Simulation summary

K2O6BrCl in R3m, +3.6% strain along [1-100], no Poisson relaxation; DFT (LDA); mean electron mass 1.04 m_e
Cd2Hg2SeTe3 in R3m, +1.5% (0001) biaxial strain; B3LYP; calculated band gap 0.6 eV